First-principles data

r2SCAN+rVV10 gives Ag2PbOsCl8 (P2/m) an E_form of -0.83 eV atom⁻¹.